First-principles data

compound; space group; system; functional; remark; E_form [eV/atom]
Mg3PdAl3SnGe; P-6; -; r²SCAN; -; -0.3
Zr5VRu4; P4/mmm; -; r²SCAN; "not the ground state; doubtful"; -0.5
Pd2Cu7AlSn2; Imm2; -; BEEF-vdW; doubtful: it includes the strain energy of another functional's geometry; -0.1
Ta3W5; R32; -; HSE; doubtful: it includes the strain energy of another functional's geometry; 0.0
SrNiCu2Ga4; R-3m; -; BEEF-vdW; doubtful: it includes the strain energy of another functional's geometry; -0.3
Mn4AlC2As; P-6m2; -; GGA-PBEsol; doubtful; -0.2
Li2PtBr6; P-31m; -; r2SCAN+D3(BJ); -; -1.2
Y2GaTe; R-3m; -; TM; doubtful: it includes the strain energy of another functional's geometry; -1.0
YScSi3Ge3; C2/m; -; WC; doubtful: it includes the strain energy of another functional's geometry; -0.4
Ca2ScBiO6; P2_1/c; -; r²SCAN; -; -2.7
Cu4TeSeS2; P1; -; r²SCAN; -; -0.1
Cu3AgP4Se4; Pm; -; GGA-PBEsol; -; -0.1
Cs2PbGeSb2; Cm; -; PET-MAD-S 1.6+D3(BJ) (machine-learned potential); -; -0.4
ScPdGa; Pnma; -; r2SCAN+SOC; -; -0.9
CaBe2P2; P-3m1; -; LDA; doubtful: it includes the strain energy of another functional's geometry; -0.8
HfPd2Cu; P4/mmm; -; r²SCAN; -; -0.6
ordered Ta0.125Nb0.875P; Cmm2; -; HSE; -; -1.2
Co2Ni3PtCu8; C2; -; r²SCAN; doubtful: it includes the strain energy of another functional's geometry; 0.1
Sc2BiSbTe6; Cm; 2D sheet, 1 layer; r2SCAN+rVV10; doubtful: it includes the strain energy of another functional's geometry; -0.7
InGa3As2Sb2; Fmm2; -; PET-MAD-S 1.6 (machine-learned potential); -; -0.3
Ca3Ni2Ga3; C2/m; -; HSE; doubtful: it includes the strain energy of another functional's geometry; -0.4
Ti2Pt6Cu3Ag; Cm; -; HSE; -; -0.6
Ga5AlP4As2; Cm; -; LDA; doubtful: it includes the strain energy of another functional's geometry; -0.4
BaSrCoVO6; F-43m; -; r²SCAN; -; -2.6